Computed values

DFT (PBEsol) predicts that the (100) face of Pd7Ni5 in C2/m (10.9 Å film) has a surface energy of 2.0 J/m2.

DFT-LDA predicts that the (110) face of MoGeO4 in I41md (4.5 Å film) has a net magnetic moment of 0.0 μB/atom.

r2SCAN meta-GGA predicts that the (110) surface of MoRh2Al in P4/mmm (4.0 Å film) has a work function of 4.7 eV.

r2SCAN meta-GGA gives Fe substituting for Ir in SrIr2Zn in R-3m (1 in 16) a density of states within about 0.4 eV of the Fermi level of 0.576 states/eV per atom, a spin polarisation near the Fermi level of 1.59 %, a net spin moment of the cell of 1.754 μB and a largest spin moment on one atom of 2.830 μB.